Within r²SCAN+SOC, TiIr₃ in P6₃/mmc, no. 194 is found to have a ΔE_f of -0.72 eV per atom. A sheet of MoSn4S10 in C2/m (1 layer) was studied in rVV10, where its cleaving energy equals 0.37 J m-2. Within r2SCAN meta-GGA, the neutral La self-interstitial in CsLaPbF₆ in P3, no. 143 (27-atom cell) (remark: doubtful) is found to have a total spin magnetic moment of the cell of 0.333 Bohr magnetons and a maximum spin magnetic moment on a single atom of 0.061 Bohr magnetons. Within PET-MAD-S 1.6 (machine-learned potential), a neutral Al-site vacancy (next to 8 Al and 4 Cu) in CuAl₇ in P1, no. 1 (32-atom cell, Al-rich) is found to have an E_form of 0.72 eV. Y4CTe2 in C2/m was studied in MS-PBEl (remark: doubtful: it includes the strain energy of another functional's geometry), where its ΔE_f equals -0.98 eV per atom. Within DFT (PBEsol), a (101̄0)-oriented Mn₂AlO₆ surface in P3̄1m, no. 162 (4.1 Å film) is found to have an electronic density of states near the Fermi level (within about 0.2 eV) of 0.627 states/eV per atom, a spin polarisation of the electronic states near the Fermi level of 99.31 % and a maximum spin magnetic moment on a single atom of 1.285 Bohr magnetons. Within DFT (PBEsol), a (10-10) film of YPt₂Ga (about 11 Å thick (on the ordered crystal's own axes), with Au for the outermost Pt) is found to have a work function φ of 3.74 eV. WPt₁₂ in Im3̄, no. 204 was studied in MACE-MPA-0 (machine-learned potential), where its volume equals 16.2 Å³ per atom.